Computed values

amorphous WO3 with 4.1 OH/nm² (model of the native oxide on W), bis(ethylcyclopentadienyl)ruthenium adsorbed on a full inhibitor layer of trimethoxy(propyl)silane (bound by Si(nPr)(OMe)3 + H* → SiC5H13O2* + CH4O; 2.0 per nm²), less one molecule per cell,, 1.46 nm² surface unit cell by transition-state theory on HSE06-D3(BJ)//r2SCAN+rVV10 (remark: not checked against measurements; one patch of a glass that a learned potential made; with estimated vibrations) -> Arrhenius activation energy of molecular desorption (250 °C) 1.06 eV, log10 of the rate constant of molecular desorption in s⁻¹ (150 °C) 5.6, log10 of the rate constant of molecular desorption in s⁻¹ (250 °C) 8.1, log10 of the rate constant of molecular desorption in s⁻¹ (350 °C) 9.7